We ran one-shot HSE06 on r²SCAN+rVV10 orbitals and geometries on an M-phase (P21/c) HfO2 (111) film with 8 layers of metal ions and vacuum on both sides (with 4 H2O taken up on each face per 49 Å² cell) (remark: this method missed its lab check; sensitive to the arrangement of H; the k-mesh can miss a band edge) and found that its IP (bulk VBM, average of both sides) is 7.05 eV.
When an M-phase (P21/c) Hf0.5Zr0.5O2 (100) film with 6 layers of metal ions and vacuum on both sides (Hf and Zr in alternate planes, at +3% biaxial strain, bare) is calculated with HSE06 on r²SCAN+rVV10 geometries (remark: this method missed its lab check; the k-mesh can miss a band edge), the IP (bulk VBM, average of both sides) is 8.56 eV.
When free-standing wz-GaN(10-10) (bulk space group P6_3mc, thickness of 7 cation layers) (bare) is calculated with one-shot HSE06 on r²SCAN+rVV10 orbitals and geometries (remark: not checked against measurements; the k-mesh can miss a band edge), the average ionization potential of the two surfaces is 6.50 eV, the electron affinity χ (two-surface average) is 3.61 eV and the calculated Eg (counting any surface states) is 2.9 eV.
When a free-standing (011) film of 8 cation layers cut from monoclinic (P21/c) ZrO2 (with 1 HF taken up on each face per 38 Å² cell) is calculated with r²SCAN+rVV10 (remark: the same calculation in HSE06 missed its lab check; sensitive to the arrangement of H; the k-mesh can miss a band edge), the IP (bulk VBM, average of both sides) is 7.58 eV.
We ran r²SCAN+rVV10 on free-standing wz-AlN(11-20) (bulk space group P6_3mc, thickness of 10 cation layers) (in-plane lattice relaxed, with areas as cut, bare) (remark: not checked against measurements; the k-mesh can miss a band edge) and found that its average ionization potential of the two surfaces is 6.09 eV, its electron affinity χ (two-surface average) is 2.39 eV and its calculated Eg (counting any surface states) is 3.7 eV.
We ran one-shot HSE06 on r²SCAN+rVV10 orbitals and geometries on a free-standing (100) film of 2 cation layers cut from α-PbO2-type (Pbcn) TiO2 (indexed on a 4.5 × 5.5 × 4.9 Å cell, bare) (remark: not checked against measurements; the film left that phase as it relaxed, and what it became depends on the search; the k-mesh can miss a band edge) and found that its average ionization potential of the two surfaces is 8.93 eV.
When a free-standing (11-20) film of 6 cation layers cut from wurtzite (P63mc) ZnO (bare) is calculated with r²SCAN+rVV10 (remark: not checked against measurements; the k-mesh can miss a band edge), the average ionization potential of the two surfaces is 6.28 eV, the electron affinity χ (two-surface average) is 4.63 eV and the calculated Eg (counting any surface states) is 1.6 eV.
When a free-standing (001) film of 7 cation layers cut from θ (C2/m) Al2O3 (indexed on a 11.8 × 2.9 × 5.6 Å cell, bare) is calculated with r²SCAN+rVV10 (remark: the same calculation in HSE06 missed its lab check; the k-mesh can miss a band edge), the IP (bulk VBM, higher-vacuum-level side) is 10.19 eV and the ionisation energy from the bulk band edge (face with the lower vacuum level) is 8.42 eV.